Simulation summary

LDA predicts that monoclinic BiBr2I (space group C2/m) has an effective mass of electrons of 0.62 m0.
PET-OMat-S+D3(BJ) (machine-learned potential) gives tetragonal K2TiBr6 (space group I4/m) a softest optical mode frequency at q = 0 (negative if unstable) of 24.86 cm^-1.
r2SCAN predicts that NbPt3 (space group P21/m) (at 10 GPa) has an average DOS within approximately ±0.4 eV of the Fermi level of 0.460 states/eV per atom.
PET-OMat-S (machine-learned potential) predicts that rhombohedral Zn2LaBiO6 (space group R-3) (+3.6% [11-20]/[1-100] shear strain) has a strain energy Es of 2.644 meV per atom and a stress in shear of 1.755 GPa.
r²SCAN+rVV10 predicts that triclinic C18H4F4N4S4 (space group P-1) (under 1.5 GPa) (remark: doubtful) has an effective mass of electrons of 1.56 m0.
PET-MAD-S 1.6 (machine-learned potential) gives AuZn2Ag (space group P4/mmm) a bulk modulus K of 97 GPa.
rVV10 gives C18H4I4N4S4 (space group P-1) a computed direct band gap of 1.379 eV.
PET-OMat-S (machine-learned potential) gives AlB2-type TiB2 (uniaxial strain ∥ [11-20]: +3.6%) a strain energy Es of 19.51 meV per atom and a uniaxial stress σ (positive in tension) of 19.93 GPa.